DFT results

Task: estimate the DFT-r2SCAN result for a (100) slab of Ni2 Y1 in Fd-3m, #227 (without spin polarization).
Answer: work function φ 3.3 eV